Computed values

PET-MAD-S 1.6+D3(BJ) (machine-learned potential) predicts that K₂BrI in P4/mmm, tetragonal has a B0 of 15 GPa. MACE-MPA-0 (machine-learned potential) predicts that MoSnSi in P3₂12, trigonal has a B0 of 182 GPa. MACE-MPA-0 (machine-learned potential) gives RhCo in P-6m2, hexagonal a B0 of 226 GPa. MACE-MPA-0 (machine-learned potential) gives ZnHfO₃ in R3c, rhombohedral (remark: doubtful) a B0 of 187 GPa. DFT (PBEsol) gives Heusler Ru₂TiSn (cell parameters taken from Ru₂FeSn) a B0 of 269 GPa. SevenNet-0 (machine-learned potential) gives TiTaNbO₆ in C2/m, monoclinic a B0 of 198 GPa. r2SCAN meta-GGA gives rutile MnF₂ in P4₂/mnm, tetragonal a B0 of 97 GPa. Experimentally, it has a bulk modulus of 88.3 GPa (rutile, single crystal, 293 K, from measured elastic constants, ultrasonic light diffraction). MACE-MPA-0 (machine-learned potential) predicts that CoCu in P-6m2, hexagonal has a B0 of 152 GPa. PET-OMAD-S (machine-learned potential) gives CdHgSeTe in P3m1, trigonal a B0 of 44 GPa. DFT (PBE) gives wurtzite HgS in P63mc a B0 of 50 GPa. Measurements on HgS (phase not stated) find a bulk modulus of 68.6 GPa. PET-OMAD-S (machine-learned potential) predicts that HfMoCO in P3m1, trigonal has a B0 of 241 GPa. PET-MAD-S 1.6+D3(BJ) (machine-learned potential) predicts that In5GaP2Sb4 in Cm has a B0 of 51 GPa. DFT (PBEsol) gives AlP in F-43m, cubic (cell parameters taken from AlAs) a B0 of 53 GPa. Measurements on unstrained AlP (F-43m) find a bulk modulus of 95 GPa. DFT (PBE) gives rhombohedral LaOF a B0 of 107 GPa. PET-OMat-S (machine-learned potential) gives TaNbCN in P3m1, trigonal a B0 of 301 GPa. PET-MAD-S 1.6 (machine-learned potential) predicts that TiSi₂C₃ in P3m1, trigonal has a B0 of 190 GPa. MACE-MPA-0 (machine-learned potential) gives B2 AlRh in Pm-3m a B0 of 204 GPa. MACE-MPA-0 (machine-learned potential) gives Li₂NiZrO₄ in C2/m, monoclinic a B0 of 92 GPa. PET-OMat-S (machine-learned potential) predicts that NaTiAs in P4/nmm, tetragonal has a B0 of 41 GPa. PET-OMAD-S (machine-learned potential) gives Sc₄YN₅ in I4/mmm, tetragonal a B0 of 191 GPa. r2SCAN meta-GGA predicts that TaAs in I4₁md, tetragonal has a B0 of 187 GPa. PET-OMat-S (machine-learned potential) predicts that ScTaFe4 in P63mc has a B0 of 100 GPa. DFT (PBE) predicts that HfRh3 in Pm-3m has a B0 of 218 GPa. SevenNet-l3i5 (machine-learned potential) predicts that Hf₂Nb₂CrC₅ in R3m, rhombohedral has a B0 of 256 GPa. PET-MAD-S 1.6 (machine-learned potential) gives VHfSi₂ in Pmmm, orthorhombic a B0 of 137 GPa. rVV10 predicts that SnCuO2 in P4mm has a B0 of 40 GPa. DFT-LDA gives Tl₂Te₅ in I4/m, tetragonal a B0 of 23 GPa. DFT (PBEsol) gives WVN2 in P4/mmm (remark: doubtful) a B0 of 368 GPa. PET-OMAD-S (machine-learned potential) predicts that NbWHf₂Ge₈ in Pmmm, orthorhombic has a B0 of 136 GPa. DFT (PBE) gives GaAl2N3 in P3m1 a B0 of 187 GPa. MACE-MPA-0 (machine-learned potential) predicts that ZnCuO₂ in P4/mmm, tetragonal has a B0 of 181 GPa. PET-OMat-S (machine-learned potential) gives MgAuSn in F-43m, cubic (cell parameters taken from MgCuSn) a B0 of 116 GPa.